Calculated properties

rMS-RPBEl predicts that Au substituting for Ir (next to 9 Ir and 3 Ni) in Ir3Co5Ni2 in P3m1 (11.1% Au) has a density of electronic states g(E) within roughly 0.4 eV on either side of the Fermi level of 1.046 states/eV per atom, a spin polarization P close to the Fermi level of -33.20 %, a M_tot per cell of 33.1 μ_B and a maximum local spin moment of 1.995 μ_B.
r2SCAN meta-GGA predicts that a neutral Au-on-Bi antisite (next to 4 Au, 3 Bi and 3 In) in AuInBi in P3m1 (36-atom cell) has a density of electronic states g(E) within roughly 0.4 eV on either side of the Fermi level of 0.375 states/eV per atom.
GGA-PBEsol predicts that K-site Ba in CsKMgPb in Ama2, No. 40 (1 in 8) has a density of electronic states g(E) within roughly 0.4 eV on either side of the Fermi level of 0.278 states/eV per atom.
HSE06 hybrid DFT predicts that NbVNi6 in P-6m2, No. 187 has a density of electronic states g(E) within roughly 0.4 eV on either side of the Fermi level of 0.367 states/eV per atom, an arithmetic mean of the Voigt and Reuss shear moduli of 104.2 GPa, a Hill-averaged Young's modulus of 272.0 GPa, a maximum zone-centre vibrational frequency of the computational cell of 299.9 cm^-1, a mixing energy relative to VNi3 and NbNi3 in the P63/mmc structure of 7.738 meV/atom and a νH of 0.305.
rSCAN gives Cd substituting for Sn in MoSn2 in I4/mcm (1 in 16) a density of electronic states g(E) within roughly 0.4 eV on either side of the Fermi level of 0.481 states/eV per atom.
HSE06 hybrid DFT gives neutral Ti on the Al site in TiCoAl in Cmcm, No. 63 (36-atom cell) a density of electronic states g(E) within roughly 0.4 eV on either side of the Fermi level of 0.405 states/eV per atom.
GGA-PBEsol gives neutral Pd on the Fe site in WFePd6 in P4/mmm, No. 123 (32-atom cell) a density of electronic states g(E) within roughly 0.4 eV on either side of the Fermi level of 0.834 states/eV per atom, a spin polarization P close to the Fermi level of -35.06 %, a M_tot per cell of 12.94 μ_B and a maximum local spin moment of 3.370 μ_B.
GGA-PBEsol gives Au-site Pd (4-fold site) in BaAu2GaSi in Cmme, No. 67 (1 in 12) a density of electronic states g(E) within roughly 0.4 eV on either side of the Fermi level of 0.510 states/eV per atom.